Simulation summary

crystal	space group	system	method	remark	mean electron effective mass [m_e]
Janus SnSSe	P3m1	-	PBE+D3	-	0.35
Sc2In2AlGa3O12	R3	-	DFT (PBE)	-	0.30
ordered W0.5Mo0.5Se2	Pmma	two-dimensional structure, 2 ML	PBE+D3(BJ)	-	0.69
hafnium tin sulfide (HfSn2S6)	C2/m	two-dimensional structure, 2 ML	DFT-LDA	-	1.16
ordered W0.5Mo0.5S2	Cm	-	PBE+D3(BJ)	doubtful	0.71
SnGeSi6C8	Cm	-	LAK	doubtful	0.32
AlGa2B3N3As3	P-62m	-	PBE+D3(BJ)	-	0.27
Hf3SnGe2Si2O16	C2	-	mBJ	-	0.63